crystal; theory; remark; energy barrier for the surface reaction from the adsorbed initial state [eV]; transition-state energy relative to the gas-phase reactant [eV]
the reaction HCl* → Cl* + H* on Al/Rh-terminated RhAl(110); r²SCAN+rVV10//rev-vdW-DF2; "the same calculation in rev-vdW-DF2 missed its lab check; the top lies below the separated reactants or products"; -0.02; -0.28